Calculated properties

| formula | case | theory | remark | Si 2p core-level shift relative to the mean binding energy inside defect-free Si [eV] |
|---|---|---|---|---|
| SiO2 on Si(001) | Si atom (bonded to 1 N at 1.72 Å and 3 Si at 2.34 to 2.42 Å; bonded to the added N; 0.7 Å into the Si from the interface) at a Si dangling bond (backed by three Si, a model of the Pb1 centre) with added NH2 (charge 0; 0.6 Å into the amorphous SiO2 from the interface) in a stack | r2SCAN ΔSCF on HSE06 geometries | atoms' shifts narrowly missed their lab check; one small model of the interface; the frozen core made Si's shifts 12% too large in test molecules | 0.47 |